Calculated properties

Task: estimate the a calculation of effective masses (r2SCAN on HSE06's structure, without spin-orbit coupling) result for ordered PbZr$_{0.5}$Ti$_{0.5}$O$_3$ [P4mm].
Answer: ⟨m$_h$*⟩ (r²SCAN) 0.60 m0, electron effective mass for density of states calculations 2.16 m0, smallest principal value of the conduction-band effective mass tensor 0.67 m0, vertical energy gap from the conduction band edge to the next band up 1.56 eV, hole DOS mass 1.06 m0 and effective hole mass m$_h$* along the direction of smallest mass 0.47 m0

Q: What does DFT-r2SCAN give for InS$_2$Y [P$\bar{3}$m1]?
A: The ⟨m$_h$*⟩ (r²SCAN) is 0.35 m0, the electron effective mass for density of states calculations is 0.88 m0, the smallest principal value of the conduction-band effective mass tensor is 0.22 m0, the m*$_e$ along the heaviest axis is 0.35 m0, the vertical energy gap from the conduction band edge to the next band up is 1.63 eV and the hole DOS mass is 0.41 m0.

Q: What does a calculation of effective masses (r2SCAN on HSE06's structure, without spin-orbit coupling) give for NbO$_4$Sb [C2/c]?
A: The ⟨m$_h$*⟩ (r²SCAN) is 0.65 m0, the electron effective mass for density of states calculations is 1.05 m0, the smallest principal value of the conduction-band effective mass tensor is 0.32 m0, the m*$_e$ along the heaviest axis is 12.06 m0, the vertical energy gap from the conduction band edge to the next band up is 0.80 eV and the hole DOS mass is 0.89 m0.

Q: What does a calculation of effective masses (r2SCAN on HSE06's structure, without spin-orbit coupling) give for CaN$_2$Sn [I$\bar{4}$2d]?
A: The ⟨m$_h$*⟩ (r²SCAN) is 1.35 m0, the electron effective mass for density of states calculations is 0.28 m0, the smallest principal value of the conduction-band effective mass tensor is 0.23 m0, the m*$_e$ along the heaviest axis is 0.32 m0, the vertical energy gap from the conduction band edge to the next band up is 2.80 eV and the hole DOS mass is 2.64 m0.

Task: estimate the a calculation of effective masses (r2SCAN on HSE06's structure, without spin-orbit coupling) result for Be$_2$MgP$_2$ [P$\bar{3}$m1].
Answer: ⟨m$_h$*⟩ (r²SCAN) 0.64 m0, electron effective mass for density of states calculations 0.53 m0, smallest principal value of the conduction-band effective mass tensor 0.26 m0, m*$_e$ along the heaviest axis 0.38 m0, vertical energy gap from the conduction band edge to the next band up 5.00 eV and hole DOS mass 1.12 m0

As measured, OZn (P63mc) has a hole mass of 0.59 m_e (overall value). As measured, OZn (hexagonal, P63mc) has an electron mass of 0.27 m_e (300 K).
Q: What does a calculation of effective masses (r2SCAN on HSE06's structure, without spin-orbit coupling) give for rock salt OZn?
A: The ⟨m$_h$*⟩ (r²SCAN) is 0.95 m0, the electron effective mass for density of states calculations is 0.22 m0, the smallest principal value of the conduction-band effective mass tensor is 0.22 m0, the m*$_e$ along the heaviest axis is 0.22 m0, the vertical energy gap from the conduction band edge to the next band up is 5.00 eV and the hole DOS mass is 9.13 m0.

Task: estimate the a calculation of effective masses (r2SCAN on HSE06's structure, without spin-orbit coupling) result for AgLi$_2$NaSe$_2$ [Ibam].
Answer: ⟨m$_h$*⟩ (r²SCAN) 0.93 m0, electron effective mass for density of states calculations 0.42 m0, smallest principal value of the conduction-band effective mass tensor 0.35 m0, m*$_e$ along the heaviest axis 0.49 m0, vertical energy gap from the conduction band edge to the next band up 0.41 eV and hole DOS mass 1.26 m0

Task: estimate the a calculation of effective masses (r2SCAN on HSE06's structure, without spin-orbit coupling) result for BeHLi$_2$Sb [R3m].
Answer: ⟨m$_h$*⟩ (r²SCAN) 0.43 m0, electron effective mass for density of states calculations 1.18 m0, smallest principal value of the conduction-band effective mass tensor 0.36 m0, m*$_e$ along the heaviest axis 0.56 m0, vertical energy gap from the conduction band edge to the next band up 1.01 eV and hole DOS mass 2.62 m0

Task: estimate the a calculation of effective masses (r2SCAN on HSE06's structure, without spin-orbit coupling) result for kyawthuite (BiSbO4) [C2/c].
Answer: ⟨m$_h$*⟩ (r²SCAN) 2.18 m0, electron effective mass for density of states calculations 1.45 m0, smallest principal value of the conduction-band effective mass tensor 0.45 m0, m*$_e$ along the heaviest axis 3.40 m0, vertical energy gap from the conduction band edge to the next band up 0.74 eV and hole DOS mass 3.86 m0

Q: What does a calculation of effective masses (r2SCAN on HSE06's structure, without spin-orbit coupling) give for BiGeAsO6 [R3]?
A: The ⟨m$_h$*⟩ (r²SCAN) is 2.19 m0, the electron effective mass for density of states calculations is 0.42 m0, the smallest principal value of the conduction-band effective mass tensor is 0.40 m0, the m*$_e$ along the heaviest axis is 0.45 m0, the vertical energy gap from the conduction band edge to the next band up is 2.20 eV and the hole DOS mass is 9.91 m0.

Task: estimate the a calculation of effective masses (r2SCAN on HSE06's structure, without spin-orbit coupling) result for MgO$_6$Sn$_2$W [R3m].
Answer: ⟨m$_h$*⟩ (r²SCAN) 0.92 m0, electron effective mass for density of states calculations 3.23 m0, smallest principal value of the conduction-band effective mass tensor 1.62 m0, m*$_e$ along the heaviest axis 2.20 m0, vertical energy gap from the conduction band edge to the next band up 0.00 eV and hole DOS mass 3.02 m0

Task: estimate the a calculation of effective masses (r2SCAN on HSE06's structure, without spin-orbit coupling) result for HfO$_6$TaY [P2$_1$/c].
Answer: ⟨m$_h$*⟩ (r²SCAN) 5.24 m0, electron effective mass for density of states calculations 9.07 m0, smallest principal value of the conduction-band effective mass tensor 4.44 m0, m*$_e$ along the heaviest axis 11.88 m0, vertical energy gap from the conduction band edge to the next band up 0.18 eV and hole DOS mass 7.70 m0

Task: estimate the a calculation of effective masses (r2SCAN on HSE06+D3's structure, without spin-orbit coupling) result for AgBiCl$_6$Cs$_2$ double perovskite [Fm$\bar{3}$m].
Answer: ⟨m$_h$*⟩ (r²SCAN) 0.46 m0, electron effective mass for density of states calculations 0.97 m0, smallest principal value of the conduction-band effective mass tensor 0.38 m0, m*$_e$ along the heaviest axis 0.38 m0, vertical energy gap from the conduction band edge to the next band up 2.04 eV and hole DOS mass 1.19 m0

Q: What does a calculation of effective masses (r2SCAN on HSE06's structure, without spin-orbit coupling) give for SrGeO3 [Pm-3m]?
A: The ⟨m$_h$*⟩ (r²SCAN) is 1.71 m0, the electron effective mass for density of states calculations is 0.19 m0, the smallest principal value of the conduction-band effective mass tensor is 0.19 m0, the m*$_e$ along the heaviest axis is 0.19 m0, the vertical energy gap from the conduction band edge to the next band up is 5.00 eV and the hole DOS mass is 4.73 m0.

Q: What does a calculation of effective masses (r2SCAN on HSE06's structure, without spin-orbit coupling) give for Be$_2$Se$_3$Zn [Imm2]?
A: The ⟨m$_h$*⟩ (r²SCAN) is 0.52 m0, the electron effective mass for density of states calculations is 0.47 m0, the smallest principal value of the conduction-band effective mass tensor is 0.26 m0, the m*$_e$ along the heaviest axis is 0.81 m0, the vertical energy gap from the conduction band edge to the next band up is 1.15 eV and the hole DOS mass is 0.94 m0.

Q: What does a calculation of effective masses (r2SCAN on HSE06's structure, without spin-orbit coupling) give for ordered Rb$_{0.5}$K$_{0.5}$O [P$\bar{6}$2m]?
A: The ⟨m$_h$*⟩ (r²SCAN) is 7.11 m0, the electron effective mass for density of states calculations is 0.75 m0, the smallest principal value of the conduction-band effective mass tensor is 0.72 m0, the m*$_e$ along the heaviest axis is 0.87 m0, the vertical energy gap from the conduction band edge to the next band up is 0.70 eV and the hole DOS mass is 9.37 m0.

Q: What does a calculation of effective masses (r2SCAN on HSE06's structure, without spin-orbit coupling) give for KO$_2$Sb [C2/c]?
A: The ⟨m$_h$*⟩ (r²SCAN) is 2.43 m0, the electron effective mass for density of states calculations is 0.76 m0, the smallest principal value of the conduction-band effective mass tensor is 0.59 m0, the m*$_e$ along the heaviest axis is 1.14 m0, the vertical energy gap from the conduction band edge to the next band up is 1.68 eV and the hole DOS mass is 5.31 m0.

Task: estimate the a calculation of effective masses (r2SCAN on HSE06's structure, without spin-orbit coupling) result for NaO$_2$Sb [C2/c].
Answer: ⟨m$_h$*⟩ (r²SCAN) 1.49 m0, electron effective mass for density of states calculations 0.53 m0, smallest principal value of the conduction-band effective mass tensor 0.42 m0, m*$_e$ along the heaviest axis 0.73 m0, vertical energy gap from the conduction band edge to the next band up 1.50 eV and hole DOS mass 2.50 m0

Task: estimate the a calculation of effective masses (r2SCAN on HSE06's structure, without spin-orbit coupling) result for KO$_3$Pb$_2$Rb [R32].
Answer: ⟨m$_h$*⟩ (r²SCAN) 0.50 m0, electron effective mass for density of states calculations 0.79 m0, smallest principal value of the conduction-band effective mass tensor 0.49 m0, m*$_e$ along the heaviest axis 0.75 m0, vertical energy gap from the conduction band edge to the next band up 0.35 eV and hole DOS mass 0.50 m0

Q: What does a calculation of effective masses (r2SCAN on HSE06's structure, without spin-orbit coupling) give for Ga$_2$GeN$_4$Zn [P$\bar{4}$2m]?
A: The ⟨m$_h$*⟩ (r²SCAN) is 0.73 m0, the electron effective mass for density of states calculations is 0.18 m0, the smallest principal value of the conduction-band effective mass tensor is 0.18 m0, the m*$_e$ along the heaviest axis is 0.19 m0, the vertical energy gap from the conduction band edge to the next band up is 1.77 eV and the hole DOS mass is 0.77 m0.

Q: What does a calculation of effective masses (r2SCAN on HSE06+D3's structure, without spin-orbit coupling) give for Sr2H2S3 [P-3m1]?
A: The ⟨m$_h$*⟩ (r²SCAN) is 1.35 m0, the electron effective mass for density of states calculations is 1.23 m0, the smallest principal value of the conduction-band effective mass tensor is 0.49 m0, the m*$_e$ along the heaviest axis is 0.56 m0, the vertical energy gap from the conduction band edge to the next band up is 2.58 eV and the hole DOS mass is 2.18 m0.

Q: What does a calculation of effective masses (r2SCAN on HSE06's structure, without spin-orbit coupling) give for GeN$_2$Zn [I$\bar{4}$2d]?
A: The ⟨m$_h$*⟩ (r²SCAN) is 0.86 m0, the electron effective mass for density of states calculations is 0.19 m0, the smallest principal value of the conduction-band effective mass tensor is 0.19 m0, the m*$_e$ along the heaviest axis is 0.20 m0, the vertical energy gap from the conduction band edge to the next band up is 1.61 eV and the hole DOS mass is 0.95 m0.

Task: estimate the a calculation of effective masses (r2SCAN on HSE06's structure, without spin-orbit coupling) result for LiN$_3$Si$_2$ [Cmc2$_1$].
Answer: ⟨m$_h$*⟩ (r²SCAN) 1.97 m0, electron effective mass for density of states calculations 0.99 m0, smallest principal value of the conduction-band effective mass tensor 0.42 m0, m*$_e$ along the heaviest axis 1.70 m0, vertical energy gap from the conduction band edge to the next band up 0.13 eV and hole DOS mass 5.81 m0

Task: estimate the a calculation of effective masses (r2SCAN on HSE06's structure, without spin-orbit coupling) result for InGaAl2N4 [Pm].
Answer: ⟨m$_h$*⟩ (r²SCAN) 1.10 m0, electron effective mass for density of states calculations 0.23 m0, smallest principal value of the conduction-band effective mass tensor 0.23 m0, m*$_e$ along the heaviest axis 0.25 m0, vertical energy gap from the conduction band edge to the next band up 2.34 eV and hole DOS mass 1.74 m0

Task: estimate the a calculation of effective masses (r2SCAN on HSE06's structure, without spin-orbit coupling) result for Ac2ZnO4 [I4/mmm].
Answer: ⟨m$_h$*⟩ (r²SCAN) 0.71 m0, electron effective mass for density of states calculations 0.51 m0, smallest principal value of the conduction-band effective mass tensor 0.44 m0, m*$_e$ along the heaviest axis 0.72 m0, vertical energy gap from the conduction band edge to the next band up 1.51 eV and hole DOS mass 2.11 m0

Q: What does a calculation of effective masses (r2SCAN on HSE06's structure, without spin-orbit coupling) give for Ag$_4$P$_2$S$_7$ [C2/c]?
A: The ⟨m$_h$*⟩ (r²SCAN) is 1.44 m0, the electron effective mass for density of states calculations is 0.39 m0, the smallest principal value of the conduction-band effective mass tensor is 0.31 m0, the m*$_e$ along the heaviest axis is 0.46 m0, the vertical energy gap from the conduction band edge to the next band up is 0.53 eV and the hole DOS mass is 2.39 m0.

Q: What does a calculation of effective masses (r2SCAN on HSE06's structure, without spin-orbit coupling) give for rhombohedral perovskite GaLaO$_3$?
A: The ⟨m$_h$*⟩ (r²SCAN) is 1.51 m0, the electron effective mass for density of states calculations is 0.52 m0, the smallest principal value of the conduction-band effective mass tensor is 0.39 m0, the m*$_e$ along the heaviest axis is 0.60 m0, the vertical energy gap from the conduction band edge to the next band up is 0.56 eV and the hole DOS mass is 7.41 m0.

Task: estimate the a calculation of effective masses (r2SCAN on HSE06's structure, without spin-orbit coupling) result for ilmenite-type GeMgO$_3$.
Answer: ⟨m$_h$*⟩ (r²SCAN) 3.41 m0, electron effective mass for density of states calculations 0.36 m0, smallest principal value of the conduction-band effective mass tensor 0.35 m0, m*$_e$ along the heaviest axis 0.40 m0, vertical energy gap from the conduction band edge to the next band up 3.06 eV and hole DOS mass 10.87 m0

Q: What does a calculation of effective masses (r2SCAN on HSE06's structure, without spin-orbit coupling) give for GeO$_6$PbTe [P312]?
A: The ⟨m$_h$*⟩ (r²SCAN) is 0.70 m0, the electron effective mass for density of states calculations is 0.43 m0, the smallest principal value of the conduction-band effective mass tensor is 0.40 m0, the m*$_e$ along the heaviest axis is 0.53 m0, the vertical energy gap from the conduction band edge to the next band up is 2.71 eV and the hole DOS mass is 1.15 m0.

Q: What does a calculation of effective masses (r2SCAN on HSE06's structure, without spin-orbit coupling) give for AgTe$_2$Y [P3m1]?
A: The ⟨m$_h$*⟩ (r²SCAN) is 0.51 m0, the electron effective mass for density of states calculations is 2.08 m0, the smallest principal value of the conduction-band effective mass tensor is 0.59 m0, the m*$_e$ along the heaviest axis is 1.29 m0, the vertical energy gap from the conduction band edge to the next band up is 1.50 eV and the hole DOS mass is 1.17 m0.

Task: estimate the a calculation of effective masses (r2SCAN on HSE06's structure, without spin-orbit coupling) result for O$_6$PbSiTe [P312].
Answer: ⟨m$_h$*⟩ (r²SCAN) 0.70 m0, electron effective mass for density of states calculations 0.51 m0, smallest principal value of the conduction-band effective mass tensor 0.45 m0, m*$_e$ along the heaviest axis 0.73 m0, vertical energy gap from the conduction band edge to the next band up 2.46 eV and hole DOS mass 1.17 m0

Q: What does a calculation of effective masses (r2SCAN on HSE06's structure, without spin-orbit coupling) give for O$_4$Pb$_2$Th [I4/mmm]?
A: The ⟨m$_h$*⟩ (r²SCAN) is 1.09 m0, the electron effective mass for density of states calculations is 0.33 m0, the smallest principal value of the conduction-band effective mass tensor is 0.31 m0, the m*$_e$ along the heaviest axis is 0.38 m0, the vertical energy gap from the conduction band edge to the next band up is 3.48 eV and the hole DOS mass is 3.18 m0.